First-principles data

| compound | symmetry | system | functional | remark | result |
|---|---|---|---|---|---|
| α-Al₂O₃ | - | migration of the gallium interstitial, path: the lowest for long-range travel, charge +1 | HSE06 hybrid DFT | a rival form or path lies close; not checked against measurements | migration volume (positive if pressure raises the barrier) -0.5 Å³; slope of the migration barrier with tensile biaxial strain in the (001) plane 23 meV/%; slope of the migration barrier with tensile strain under uniaxial stress along [100] (minimum over orientations) -49 meV/%; slope of the migration barrier with tensile strain under uniaxial stress along [100] (maximum over orientations) 50 meV/% |
| Si-I | - | migration of the bromine interstitial, path: the lowest for long-range travel, charge +1 | r2SCAN meta-GGA | a change of spin could lower the barrier; a rival form or path lies close; this method missed its lab check | migration volume (positive if pressure raises the barrier) 3.1 Å³; slope of the migration barrier with tensile biaxial strain in the (001) plane (minimum over orientations) -75 meV/%; slope of the migration barrier with tensile biaxial strain in the (001) plane (maximum over orientations) 78 meV/%; slope of the migration barrier with tensile strain under uniaxial stress along [110] (minimum over orientations) -35 meV/%; slope of the migration barrier with tensile strain under uniaxial stress along [110] (maximum over orientations) 77 meV/% |
| fcc Cu | - | vacancy-assisted diffusion of substitutional gold on copper sites, path: the lowest for long-range travel | RPBE | a rival form or path lies close; the same calculation in PBEsol missed its lab check | migration volume (positive if pressure raises the barrier) 1.3 Å³; slope of the migration barrier with tensile biaxial strain in the (111) plane (minimum over orientations) -31 meV/%; slope of the migration barrier with tensile biaxial strain in the (111) plane (maximum over orientations) 5 meV/%; slope of the migration barrier with tensile strain under uniaxial stress along [100] (minimum over orientations) -56 meV/%; slope of the migration barrier with tensile strain under uniaxial stress along [100] (maximum over orientations) 25 meV/% |
| monoclinic ZrO2 | P21/c | F migration by the vacancy mechanism, path: the lowest for long-range travel within one plane, on O's site, paired with a vacancy of O, charge +3 | r2SCAN meta-GGA | the pair may not be bound; a rival form or path lies close; not checked against measurements | migration volume (positive if pressure raises the barrier) -3.3 Å³; slope of the migration barrier with tensile biaxial strain in the (001) plane 11 meV/%; slope of the migration barrier with tensile strain under uniaxial stress along [100] 17 meV/% |
| 4H-SiC | P63mc | Ga migration by the interstitial mechanism, path: the lowest for long-range travel within one plane, charge +3 | HSE06 hybrid DFT | a rival form or path lies close; not checked against measurements | migration volume (positive if pressure raises the barrier) 1.6 Å³; slope of the migration barrier with tensile biaxial strain in the (001) plane 84 meV/%; slope of the migration barrier with tensile strain under uniaxial stress along [100] (minimum over orientations) 3 meV/%; slope of the migration barrier with tensile strain under uniaxial stress along [100] (maximum over orientations) 65 meV/% |
| HfZrO₄ | Pc, no. 7 | migration of the titanium interstitial, an ordered alloy, path: the lowest for long-range travel along one line, charge +2 | DFT (PBEsol) | depends on the cell's size; a change of spin could lower the barrier; a rival form or path lies close; not checked against measurements | migration volume (positive if pressure raises the barrier) 2.5 Å³ |
| B31 NiSi | - | vacancy-assisted diffusion of substitutional tungsten on nickel sites, path: the lowest for long-range travel along one line | RPBE | a rival form or path lies close; not checked against measurements | migration volume (positive if pressure raises the barrier) -3.2 Å³; slope of the migration barrier with tensile biaxial strain in the (001) plane -186 meV/%; slope of the migration barrier with tensile strain under uniaxial stress along [100] 66 meV/% |
| o-HfO₂ | Pca2₁, no. 29 | migration of the carbon interstitial, path: the lowest for long-range travel along one line, charge -2 | r2SCAN meta-GGA | a rival form or path lies close; not checked against measurements | migration volume (positive if pressure raises the barrier) 4.6 Å³; slope of the migration barrier with tensile biaxial strain in the (001) plane -178 meV/%; slope of the migration barrier with tensile strain under uniaxial stress along [100] -25 meV/% |
| diamond-cubic Ge | Fd-3m | Na migration by the interstitial mechanism, path: the lowest for long-range travel, charge +1 | DFT (PBEsol) | the same calculation in r2SCAN missed its lab check | migration volume (positive if pressure raises the barrier) 4.4 Å³; slope of the migration barrier with tensile biaxial strain in the (001) plane -22 meV/%; slope of the migration barrier with tensile strain under uniaxial stress along [110] (minimum over orientations) -39 meV/%; slope of the migration barrier with tensile strain under uniaxial stress along [110] (maximum over orientations) 18 meV/% |
| zinc-blende InP | F-43m | Al migration by the vacancy mechanism, path: the lowest for long-range travel, on In's site, paired with a vacancy of In, charge -3 | r2SCAN meta-GGA | this method missed its lab check | migration volume (positive if pressure raises the barrier) -3.4 Å³; slope of the migration barrier with tensile biaxial strain in the (001) plane (minimum over orientations) -42 meV/%; slope of the migration barrier with tensile biaxial strain in the (001) plane (maximum over orientations) 123 meV/%; slope of the migration barrier with tensile strain under uniaxial stress along [110] (minimum over orientations) -21 meV/%; slope of the migration barrier with tensile strain under uniaxial stress along [110] (maximum over orientations) 70 meV/% |